Calculated properties

We ran PET-OMat-S (machine-learned potential) on Ag5Al3 in C2/m, no. 12 and found that its mean atomic volume is 16.9 Å^3/atom.

When a neutral vacancy on the Br sublattice in NbOBrI2 in C2, no. 5 (30-atom cell, from the pure elements) is calculated with rVV10, the formation enthalpy is 2.63 eV.

We ran DFT (PBEsol) on NbWSi2C4 in P3m1 and found that its average DOS within approximately ±0.2 eV of the Fermi level is 0.352 states/eV per atom, its G_VRH is 54.17 GPa, its VRH Young's modulus is 150.3 GPa, its single-crystal elastic constant C11 is 366.1 GPa, its single-crystal elastic constant C12 is 125.1 GPa and its single-crystal elastic constant C13 is 140.9 GPa.

When Mg3HgSSe3 in Pm, no. 6 is calculated with PBE0-1/3, the calculated band gap is 3.47 eV.

When HfZr2In in P4/mmm, no. 123 is calculated with BEEF-vdW, the mean atomic volume is 22.3 Å^3/atom.

When the RhCoCu2Al6(11-20) surface in P3m1, no. 156 (8.1 Å film) is calculated with DFT (r2SCAN), the work function is 4.69 eV.

We ran DFT (r2SCAN) on the ReCr2O6(001) surface in P42/mnm, no. 136 (9.0 Å film) and found that its specific surface energy is 1.83 J m⁻².

We ran hybrid DFT (HSE06) on a neutral S vacancy in SnSTe in I41md (24-atom cell) (remark: doubtful: the cells may differ in a second way, such as a distortion that only some of them made, so their differences needn't come from the stated change) and found that its average DOS within approximately ±0.4 eV of the Fermi level is 0.114 states/eV per atom.